RbIF6 [R-3m] was studied in DFT (PBEsol), where its Θ_D (elastic) equals 157.3 K.

Within DFT-LDA, In3PSb2 [Imm2] is found to have a Θ_D (elastic) of 225.7 K.